Calculated properties

When SiHCl2 adsorbed on Si-terminated TaSi2(10-12) precovered with 15.7 F per nm² (1.53 nm² cell) is calculated with rev-vdW-DF2 (remark: the surface itself rearranges; the layer rearranges into a lower form than its reference; the layer has a lower arrangement that the search missed; the search may have missed a lower arrangement of the layer; may include a further rebuilding of the surface), the net Bader charge of the adsorbate is 0.13 e, the ΔΦ (after minus before adsorption) is -0.02 eV and the maximum harmonic vibrational wavenumber of the adsorbate is 2169 cm^-1.
When adsorbed Mo(CH2CHCH2)3(CH2CHCH) on Mo(110) with preadsorbed O at 9.1 atoms/nm² (1.75 nm² surface supercell) is calculated with rev-vdW-DF2, the net Bader charge of the adsorbate is -1.17 e, the ΔΦ (after minus before adsorption) is -0.91 eV and the maximum harmonic vibrational wavenumber of the adsorbate is 3123 cm^-1.
We ran rev-vdW-DF2 on CHOH on MeCp-covered Ru(0001) (MeCp coverage 1.9 nm⁻²) (1.59 nm² surface supercell) (remark: an adsorbed state may be short-lived) and found that its net Bader charge of the adsorbate is -0.48 e, its ΔΦ (after minus before adsorption) is -0.09 eV and its maximum harmonic vibrational wavenumber of the adsorbate is 3480 cm^-1.
We ran rev-vdW-DF2 on adsorbed N2H4 on Ir(211) with preadsorbed F at 12.8 atoms/nm² (1.09 nm² surface supercell) (remark: the layer rearranges into a higher form than its reference, and a lower one may exist) and found that its net Bader charge of the adsorbate is 0.59 e, its ΔΦ (after minus before adsorption) is -0.40 eV and its maximum harmonic vibrational wavenumber of the adsorbate is 3289 cm^-1.
When CO on CO-covered Co/Si-terminated CoSi(100) (3.4 CO per nm² precoverage) (1.17 nm² surface supercell) is calculated with rev-vdW-DF2, the net Bader charge of the adsorbate is -0.21 e, the ΔΦ (after minus before adsorption) is 0.11 eV and the maximum harmonic vibrational wavenumber of the adsorbate is 1996 cm^-1.
We ran rev-vdW-DF2 on atomic H adsorbed on Ni-terminated δ-Ni2Si(100) (axes b < a < c) precovered with 5.7 SiCl per nm² (1.05 nm² cell) and found that its net Bader charge of the adsorbate is -0.18 e, its ΔΦ (after minus before adsorption) is -0.02 eV and its maximum harmonic vibrational wavenumber of the adsorbate is 1305 cm^-1.
We ran rev-vdW-DF2 on RhCp(CO)2 adsorbed on Rh(211) precovered with 7.3 CO per nm² (1.78 nm² surface supercell) and found that its net Bader charge of the adsorbate is -0.18 e, its ΔΦ (after minus before adsorption) is -0.54 eV and its maximum harmonic vibrational wavenumber of the adsorbate is 3127 cm^-1.